Calculated properties

Sr2Si5N8 (space group Cc, #9); r2SCAN; E_form -1.38 eV per atom